Crystal & Symmetry & Theory & Result \\
\hline
Mn2Zr7 & C2/m, #12 & PET-OMat-S (machine-learned potential) & shear modulus (Hill average) 34.61 GPa; Young's modulus (Hill average) 93.22 GPa; Poisson's ratio (Hill average) 0.347; longitudinal speed of sound in a polycrystal 4.638 km/s; transverse speed of sound in a polycrystal 2.246 km/s; elastic Debye temperature 276.3 K \\
Mo3Ta5 & P4/mmm, #123 & PET-OMat-S (machine-learned potential) & shear modulus (Hill average) 55.82 GPa; Young's modulus (Hill average) 154.0 GPa; elastic constant C11 326.4 GPa; elastic constant C12 154.7 GPa; elastic constant C13 156.8 GPa; elastic constant C33 321.8 GPa \\
scandium arsenate & P21/c, #14 & SevenNet-l3i5 (machine-learned potential) & shear modulus (Hill average) 105.1 GPa; Young's modulus (Hill average) 262.4 GPa; Poisson's ratio (Hill average) 0.248; longitudinal speed of sound in a polycrystal 8.142 km/s; transverse speed of sound in a polycrystal 4.712 km/s; elastic Debye temperature 705.6 K \\
Al5Cu3NiIr & P4mm, #99 & MACE-MPA-0 (machine-learned potential) & shear modulus (Hill average) 53.23 GPa; Young's modulus (Hill average) 143.3 GPa; elastic constant C11 186.2 GPa; elastic constant C12 138.5 GPa; elastic constant C13 138.4 GPa; elastic constant C33 190.5 GPa \\
GaSc3Sb4Se4Te8 & Pm, #6 & PET-OMAD-S+D3(BJ) (machine-learned potential) & shear modulus (Hill average) 24.45 GPa; Young's modulus (Hill average) 62.48 GPa; Poisson's ratio (Hill average) 0.278 \\
WNi7 & I4/mmm & MACE-MPA-0 (machine-learned potential) & shear modulus (Hill average) 94.81 GPa; Young's modulus (Hill average) 247.0 GPa; elastic constant C11 298.5 GPa; elastic constant C12 172.7 GPa; elastic constant C13 165.2 GPa; elastic constant C33 278.4 GPa \\
NiCo2RuGe2 & P3m1, #156 & PBEsol & shear modulus (Hill average) 35.14 GPa; Young's modulus (Hill average) 100.2 GPa; elastic constant C11 314.5 GPa; elastic constant C12 238.3 GPa; elastic constant C13 131.7 GPa; elastic constant C33 382.9 GPa \\
Fe2MnSiGe & Pm, #6 & PET-OMat-S (machine-learned potential) & shear modulus (Hill average) 73.31 GPa; Young's modulus (Hill average) 187.3 GPa; highest zone-centre vibration of the computed cell 404.1 cm⁻¹; energy relative to the P2/m order 1.181 meV/atom; Poisson's ratio (Hill average) 0.277; longitudinal speed of sound in a polycrystal 5.849 km/s \\
GaInMgSiO6 & R3, #146 & MACE-MPA-0 (machine-learned potential) & shear modulus (Hill average) 88.36 GPa; Young's modulus (Hill average) 225.8 GPa; elastic constant C11 338.0 GPa; elastic constant C12 139.5 GPa; elastic constant C13 82.12 GPa; elastic constant C33 265.7 GPa \\
CeCs2Br6 & P-3m1, #164 & PBEsol & shear modulus (Hill average) 5.39 GPa; Young's modulus (Hill average) 14.06 GPa; elastic constant C11 23.38 GPa; elastic constant C12 8.90 GPa; elastic constant C13 6.36 GPa \\
Cu3AgSr4 & Pmm2, #25 & MACE-MPA-0 (machine-learned potential) & shear modulus (Hill average) 15.01 GPa; Young's modulus (Hill average) 37.86 GPa; Poisson's ratio (Hill average) 0.261; longitudinal speed of sound in a polycrystal 3.208 km/s; transverse speed of sound in a polycrystal 1.824 km/s; elastic Debye temperature 194.6 K \\
Zn5MgSe2Te4 & P3m1, #156 & PBEsol & shear modulus (Hill average) 20.68 GPa; Young's modulus (Hill average) 54.65 GPa; elastic constant C11 80.62 GPa; elastic constant C12 37.52 GPa; elastic constant C13 30.41 GPa \\